| Compound | Method | Remark | Result |
|---|---|---|---|
| freestanding monolayer h-BN with Sb substituted at the B site | dielectric-dependent range-separated hybrid r2SCAN | - | stable charge state at midgap Fermi level 0.00 e; q_max (stable charge states) 0.00 e; stable charge state, min. -1 e |
| free-standing 2H-WS₂ monolayer with an adsorbed C atom | hybrid DFT (HSE06) | - | stable charge state at midgap Fermi level 0.00 e; q_max (stable charge states) 1 e; stable charge state, min. 0.00 e |
| As_S in free-standing monolayer 2H-MoS₂ | rev-vdW-DF2 | - | stable charge state at midgap Fermi level -1 e |
| Cu on In's site in free-standing monolayer InSe | dielectric-dependent range-separated hybrid r2SCAN | - | stable charge state at midgap Fermi level 0.00 e; q_max (stable charge states) 1 e; stable charge state, min. -2 e |
| O atom at an interstitial site inside a suspended 2H-WSe₂ monolayer | hybrid DFT (HSE06) | - | stable charge state at midgap Fermi level 0.00 e; only stable defect charge 0.00 e |
| Ti substituting for S in free-standing monolayer 1T-SnS₂ | r2SCAN+rVV10 | a further charge may be stable | stable charge state at midgap Fermi level 1 e |
| substitutional Ta on the Mo site with an adjacent H adatom in freestanding single-layer 2H-MoTe₂ | r2SCAN+rVV10 | - | stable charge state at midgap Fermi level 0.00 e |
| CH on P's site in free-standing monolayer phosphorene | rev-vdW-DF2 | - | stable charge state at midgap Fermi level 0.00 e |